Simulation summary

[PBEsol on HSE06 geometries] cubic diindium trioxide, Fe dopant on an In site (Fe_{In}), charge 0, spin 5/2, on the In site with 6 O at a mean 2.19 Å, about C2 symmetry, nucleus: In with 6 O at 2.13 to 2.24 Å, 3.83 Å from the atom with the most spin, mean of 2 alike (remark: the sign means little, as η is near 1): quadrupole coupling eQVzz/h of ¹¹⁵In = -100 MHz
[HSE06 hybrid DFT] InGaZnO4 (indium gallium zinc oxide) (P2/m), Ir dopant on a Ga site (Ir_{Ga}), Ga and Zn ordered in rows, charge +3, spin 1/2, about Cs symmetry, nucleus: In with 6 O at 2.15 to 2.23 Å, 4.87 Å from the atom with the most spin: quadrupole coupling eQVzz/h of ¹¹⁵In = 187 MHz, field-gradient asymmetry η = 0.41, net spin on the atom (in its Voronoi cell) = 0.000 electrons